Calculated properties

NbS [P3m1], Co at the Nb position (Co_Nb), 1 out of 18 / r2SCAN+rVV10 / substitution energy 1.3 eV
Pd5CuAs [P4/mmm], Ge substituting for As, 1 in 4 / DFT-PBEsol / substitution energy -0.1 eV
Cu2NiZnTe4 [I-42m], Ag substituting for Cu, 1 in 8 / DFT (LDA) (remark: doubtful: it includes the strain energy of another functional's geometry) / substitution energy 0.2 eV
ordered CdS₀.₆Te₀.₄ [R3m], Cl at the S position (Cl_S) (site 2 of 3), 1 out of 12 / SevenNet-0 (machine-learned potential) / substitution energy -0.5 eV
HfIrCu4 [F-43m], Co substituting for Ir, 1 in 4 / DFT (LDA) / substitution energy 1.3 eV
Li₂YScSe₄ [P2/m], Pb at the Sc position (Pb_Sc), 1 out of 4 / PET-OMat-S+D3(BJ) (machine-learned potential) / substitution energy 3.9 eV
Mg₃Au₄Sn [Im3̄m], Sb at the Sn position (Sb_Sn), 1 out of 4 / r2SCAN+SOC / substitution energy 0.5 eV
orthorhombic PtSi [Pnma], Sc at the Pt position (Sc_Pt), 1 out of 16 / rMS-RPBEl / substitution energy 0.9 eV
Ag₈As [I4/mmm], Li at the Ag position (Li_Ag) (next to 11 Ag and 1 As), 1 out of 24 / PET-OMat-S (machine-learned potential) / substitution energy -0.8 eV
CdGeP₂ chalcopyrite, Ni at the Ge position (Ni_Ge), 1 out of 8 / PET-OMat-S (machine-learned potential) / substitution energy 1.1 eV
La₂STe₂ [Cmc2₁], Se at the Te position (Se_Te) (10-fold site), 1 out of 12 / hybrid DFT (HSE06) / substitution energy -0.6 eV
SrLa₂O₄ [Fd3̄m], Hf at the La position (Hf_La), 1 out of 8 / vdW-DF2 (remark: doubtful: it includes the strain energy of another functional's geometry) / substitution energy 1.3 eV
InGaAl2P4 [I-42m], Ge substituting for Al, 1 in 16 / DFT (r2SCAN) / substitution energy 2.5 eV
In2Ga5Sb7 [P1], S substituting for Sb (site 5 of 7), 1 in 14 / AM05 (remark: doubtful: it includes the strain energy of another functional's geometry) / substitution energy 0.0 eV
V₅S₈ [C2/m], Co at the vanadium position (Co_V) (site 1 of 3), 1 out of 10 / optPBE-vdW (remark: doubtful: it includes the strain energy of another functional's geometry) / substitution energy 1.5 eV
Hg₂ZnSTe₂ [I4̄m2], Se at the S position (Se_S), 1 out of 5 / DFT (r2SCAN) / substitution energy -0.1 eV